DFT results

Crystal	Space group	Case	Functional	Remark	Result
PdMnP	P-62m, No. 189	-	HSE06 hybrid DFT	not the ground state	net spin moment 1.36 μ_B/atom
Hf5In2N3	R-3m	-	r2SCAN meta-GGA	-	DOS within ~0.2 eV of E_F 0.325 states/eV per atom
WNb4B6	Cmmm, No. 65	-	r2SCAN meta-GGA	-	computed VBM–CBM gap 0.00 eV
InAu5S4	P-1, No. 2	fixed Au5BiS4 cell	DFT (PBEsol)	-	mean nearest-neighbor separation 2.355 Å; average of the 6 shortest interatomic distances from the In site 2.780 Å